First-principles data

* MgCuP (P4/nmm, #129): GGA-PBEsol elastic stiffness constant C44 59.02 GPa, Poisson's ratio (Voigt–Reuss–Hill average) 0.295, longitudinal sound speed in the polycrystalline material 6.070 km s⁻¹, polycrystalline transverse sound velocity 3.270 km s⁻¹, Debye temperature from elastic constants 442.8 K
* W2Ru3Pt3 (P-6m2): PET-OMat-S (machine-learned potential) elastic stiffness constant C44 131.2 GPa, Poisson's ratio (Voigt–Reuss–Hill average) 0.295, longitudinal sound speed in the polycrystalline material 5.194 km s⁻¹, polycrystalline transverse sound velocity 2.798 km s⁻¹, Debye temperature from elastic constants 378.5 K